Calculated properties

compound, symmetry, case, method, remark, result
SrCaMnBiO6, Cm, -, HSE06, -, magnetic moment per atom 0.4 μB per atom
Mg2TiGa, P4/mmm, -, r2SCAN+rVV10, -, N(E) within ~0.4 eV of E_F 0.523 states/eV per atom
OsCoSr2O6, I4/m, "(100) surface plane, 5.5 Å thick film", HSE06, "doubtful: the cells may be in different spin or electronic states, so their differences needn't come from the stated change", IP 4.7 eV
double perovskite YSr2SbO6, -, "(010) surface plane, 8.8 Å thick film", SG4, -, electron affinity (EA) 3.1 eV
Ga3IrSc3, C2/m, "Al atom occupying a Ga lattice site (next to 1 Ga and 3 Ir), 1 in every 18 substituted", PBEsol, -, N(E) within ~0.4 eV of E_F 0.708 states/eV per atom
ZrGa2Al, I-4m2, "(100) surface, 7.7 Å film", HSE06, -, N(E) within ~0.2 eV of E_F 0.400 states/eV per atom
GaIn4Te4Se, Imm2, "(100) surface plane, 6.4 Å thick film", r2SCAN, -, N(E) within ~0.2 eV of E_F 0.407 states/eV per atom
ZnHg3SeTe3, R3m, "Bi atom occupying a Te lattice site (next to 4 Hg), 1 in every 12 substituted", SOGGA11, "doubtful: the moment doesn't fit the electron count, so bands are partly filled on this k-mesh", net spin magnetization integrated over the cell 0.562 μ_B; largest atomic spin magnetic moment 0.101 μ_B
BiPd4As3, Imm2, "(010) surface plane, 12.0 Å thick film", optB88-vdW, -, N(E) within ~0.2 eV of E_F 0.543 states/eV per atom
ZrYGe, P4/nmm, "(100) surface plane, 12.4 Å thick film", r2SCAN, -, mean NN distance 2.900 angstrom; separation of the film's two opposite outermost atomic planes 10.52 angstrom; shortest interatomic distance 2.793 angstrom
IrZr3Hf3Sb2, P31m, "neutral Zr-on-Hf antisite, supercell of 27 atoms", r2SCAN+SOC, -, N(E) within ~0.4 eV of E_F 0.680 states/eV per atom
PbCuHo, P6_3mc, -, PBEsol, -, unit-cell edge length a 4.550 angstrom; c lattice constant 7.368 angstrom; D_calc 10.95 g/cm3; mean NN distance 2.788 angstrom; shortest interatomic distance 2.706 angstrom
YPo, Fm-3m, "Bi atom occupying a Po lattice site, 25% Bi-doped", r2SCAN, -, N(E) within ~0.4 eV of E_F 0.558 states/eV per atom
AgCuPd2La2Ca2, Cm, -, optB88-vdW, -, E_form -0.6 eV per atom
Cd2ZnLi3Rb3S6, F222, -, HSE06, -, D_calc 3.536 g/cm3; mean NN distance 2.673 angstrom; unit-cell edge length a 5.852 angstrom; unit cell dimension b 13.87 angstrom; c lattice constant 17.58 angstrom; average distance between Cd and its 4 nearest neighbours 2.551 angstrom
GdLiO2, Pnma, "(100) surface plane, 11.3 Å thick film", r2SCAN, doubtful: it includes the strain energy of another functional's geometry, surface energy 1.3 J/m^2